N on O's site near the interface of amorphous Al2O3 on amorphous InGaZnO4, 6.6 Å into the amorphous InGaZnO4 from interface 2, at a site bonded to 2 Ga + 1 In + 1 Zn, Fermi level at the VBM of amorphous InGaZnO4, against N2 molecules and O2 molecules by HISS (remark: one site in one model; includes a wider rearrangement of the stack; not converged with the cell's size; its depth differs with its charge; not checked against measurements) → defect formation energy in charge state +1 2.53 eV
non-crystalline In–Ga–Zn oxide with [In]:[Ga]:[Zn] = 3:1:1, O atom (bonded to 3 In and 1 Ga; 3.54 Å from the defect) at an O vacancy holding one H (charge +1; as H on metal; the missing O was bonded to 4 In; nearest metals In at 2.1 Å, In at 2.2 Å, In at 2.6 Å, In at 2.6 Å and In at 3.7 Å) by HSE06 on r²SCAN geometries (remark: such values missed their lab check; a learned potential made the glass) → nuclear quadrupole coupling constant C_Q of ¹⁷O 2.72 MHz
a-HfO2/a-In2O3 stack, O atom (bonded to 3 In at 2.08 to 2.19 Å; 3.0 Å from the defect's centre; 3.1 Å into the amorphous In2O3 from the interface) at an In vacancy with added 3 H (charge +2; 3.5 Å into the amorphous In2O3 from the interface) in a stack by PBEsol ΔSCF on HSE06 geometries (remark: atoms' shifts narrowly missed their lab check; one small model of the interface; includes a wider rearrangement of the stack) → O 1s BE shift (reference: mean peak position inside the amorphous In2O3, defect absent) -0.50 eV, initial-state O 1s CLS vs. the mean line of the defect-free a-In2O3 interior -0.43 eV, screening contribution to the O 1s binding-energy shift with respect to the average inside the a-In2O3 without the defect -0.07 eV
a-SiO2 (4.1 OH/nm²), band of the bend of CH bonded to two C and Hf (mixed with the C-C stretch of CH bonded to two C and Hf; the 3rd highest in wavenumber of 6 such; 2 modes per cell) at the reacting site after the step O-H* + (O)2Hf(C5H5)(NMe2)* → (O)3Hf(C5H5)* + HNMe2 (earlier: HfCp(NMe2)3 binds at O-H and loses NMe2 as HNMe2, then the grafted group loses NMe2 as HNMe2 to another O-H), computational cell 1.5 nm² in area by PBEsol (remark: not checked against measurements; one small patch, and a learned potential made the glass; the product may have lower forms; rough, from few k-points) → in-plane IR intensity per cell (x + y) 3.7 km/mol
beta-Si3N4 (#176), Re incorporated on the Si sublattice (Re(Si)), charge +1, spin 1, about Cs symmetry, nucleus: Si with 4 N at 1.71 to 1.74 Å, 3.01 Å from the atom with the most spin, mean of 2 alike by HSE06 (remark: the isotropic part lacks core polarization) → Si-29 contact hyperfine constant -10.2 MHz, anisotropic ²⁹Si hyperfine constant b (A∥ = a + 2b) -1.19 MHz
bare Cu(111) surface, Sb atom (bonded to 3 Cu of the surface) of reacted SbI3 (split into Sb (on Cu) and 3 × I (on Cu)), at a coverage of 1.14/nm² by r²SCAN ΔSCF on r²SCAN+rVV10 geometries (remark: not checked against measurements; other products may be lower) → EB(Sb 3d5/2) + Φ(adsorbate-free surface) − EB(Sb 3d5/2 of Sb bonded to 3 I in gas-phase SbI3) -4.79 eV, Sb 3d5/2 binding-energy shift excluding final-state relaxation, with the pre-adsorption surface work function added (reference: Sb bonded to 3 I in gas-phase SbI3) -1.84 eV, final-state (FS) term of the Sb 3d5/2 CLS (ref. Sb bound to 3 I in SbI3 gas, adsorbate-free surface WF added) -2.95 eV
Fd-3m germanium host with titanium impurities at 3.12% occupancy of the Ge site (1.4×10²¹ cm⁻³), periodic charge-neutral doping, pristine r2SCAN lattice constants, SOC not included, using the L-valley conduction band edge by r²SCAN (remark: not checked against measurements) → EV(doped) − EV(undoped) with the host cores aligned -0.293 eV, VBM spectral weight 76 %, Ti character at the top of the valence band 17 %, change in CBM energy due to doping, with the host atom cores as reference 0.119 eV, unfolded weight at the conduction band edge Ec 75 %, percentage contribution of titanium to the conduction band minimum (CBM) 1.9 %
a-InZnO (In:Zn = 1:3), Zn atom (bonded to 4 O; 2.88 Å from the defect) at interstitial H (charge -1; as a hydroxyl; nearest metals Zn at 2.4 Å, Zn at 2.4 Å, Zn at 2.7 Å, Zn at 2.8 Å and Zn at 2.9 Å) by LAK on r²SCAN geometries (remark: such values missed their lab check; a learned potential made the glass; it may ionize in a larger cell; metals trap two of the electrons, and in HSE06 such forms are almost never as stable as charge +1; includes a lasting rearrangement of the glass; the sign means little, as η is near 1) → ⁶⁷Zn quadrupole coupling constant (C_Q) -15.6 MHz
the gas-phase ion-pair formation e⁻ + Sb(CF3)2 → Sb(CF3)⁻ + CF3⁺ + e⁻ by CCSD(T)//ωB97X-D3(BJ) (remark: not checked against measurements) → thermodynamic threshold energy at 0 K 9.33 eV
bixbyite Y2O3, Ca–N defect pair (Ca(Y)–N(O)), lowest-energy configuration for each charge state by HSE06 (remark: the supercell may bias an open shell's anisotropy; not checked against measurements) → P_min (q = -1, EF at VBM), lowest principal value of the elastic dipole tensor Pij (P > 0 for expansion) 4.4 eV, intermediate principal value of the force dipole tensor (elastic dipole, positive for dilation of the crystal) in the -1 charge state, EF at the valence band top 5.7 eV, elastic dipole tensor, max. principal value (q = -1, EF at VBM, > 0 for expansion) 8.1 eV
coherent periodic TiO2/ZrO2 multilayer in the anatase structure with (001)-oriented layers, cation planes alternating 5 then 1, zero-stress cell, C2, axes taken from the ideal anatase cell, a ≤ b by r²SCAN+rVV10 (remark: not checked against measurements; functionals disagree on whether it's polar) → average Ti polar off-centering along a 0.007 angstrom, mean Ti polar displacement ⟨ub⟩ 0.007 angstrom, mean polar displacement Δ_Ti along c 0.000 angstrom
alpha-Al2O3 (#167), C–Zr defect pair (C(Al)–Zr(Al)), charge -1, spin 1/2, about C1 symmetry, nucleus: O with 3 Al at 1.78 to 1.92 Å and 1 Zr at 2.82 Å, 2.7 Å from the atom with the most spin by HSE06 (remark: this charge is never the stable one) → ¹⁷O A-tensor eigenvalue of smallest magnitude -2.29 MHz, principal component of A(¹⁷O) with the second-largest magnitude -2.46 MHz, ¹⁷O principal hyperfine coupling constant (largest in magnitude) -7.12 MHz, core correction A1c to the ¹⁷O Fermi-contact hyperfine coupling 1.00 MHz
Ge(110) surface with each topmost Ge atom bonded to one H atom, etch step (*Ge)(*GeH)2GeCl + HCl(g) → (*GeH)2GeCl2 + *GeH (HCl breaking the Ge-Ge back bond), simulation box with 1.36 nm² in-plane area by r²SCAN+rVV10 (remark: so low a frequency is only rough) → lower bound on the imaginary frequency of the transition state 184 cm⁻¹
orthorhombic HfO2 (#29), F–Si defect pair (F(O)–Si(Hf)), charge +1, at a 3-fold site of O, C1 symmetry, local vibrational mode: the 3rd highest of 3, mostly of atoms other than the defect's Si and F by RPBE at r²SCAN's lattice (remark: its lab check passed, but had no case like this) → harmonic wavenumber 834 cm⁻¹
a-InZnO (In:Zn = 2:1), O atom (bonded to 1 In and 3 Zn at 1.94 to 2.24 Å), undefected host, quenched structure no. 4 by HSE06 on r²SCAN geometries (remark: such values missed their lab check; a learned potential made the glass; the sign means little, as η is near 1) → nuclear quadrupole coupling constant C_Q of ¹⁷O -2.53 MHz
cubic V (#229), B hopping between interstitial positions, at the top of the highest barrier on the 3D diffusion pathway, 8 V neighboring B by r²SCAN (remark: run without spin, though r2SCAN would give the crystal moments) → energy ħω of the lower of the two B modes transverse to the diffusion path (frozen lattice) 83 meV, energy ħω of the higher of the two B modes transverse to the diffusion path (frozen lattice) 83 meV